DFT results

1. TlGdSeS (R3m): r2SCAN+rVV10 mean Bader charge on thallium atoms 0.59 e, mean Bader charge on gadolinium atoms 1.88 e, mean Bader charge on selenium atoms -1.19 e, mean Bader charge on sulfur atoms -1.28 e
2. La$_{2}$O$_{2}$Te (I4/mmm): DFT-r2SCAN average Bader volume per La atom 20.4 Å³, average Bader volume per O atom 13.8 Å³, average Bader volume per Te atom 43.8 Å³
3. CoPt3Te8 (C2/m): r2SCAN+rVV10 N_3d(E$_{F}$) of Co in states/(eV·Co atom) 0.21, N_5d(E$_{F}$) of Pt in states/(eV·Pt atom) 0.086, N_5s(E$_{F}$) of Te in states/(eV·Te atom) 0.011, N_5p(E$_{F}$) of Te in states/(eV·Te atom) 0.20
4. MgMn$_{2}$(PO$_{4}$)$_{2}$F$_{2}$ (P1): r2SCAN+U nearest-neighbour bond length d(P–O) 1.52 Å, nearest-neighbour bond length d(Mn–F) 1.83 Å, nearest-neighbour bond length d(Mn–O) 1.84 Å, nearest-neighbour bond length d(Mg–F) 1.97 Å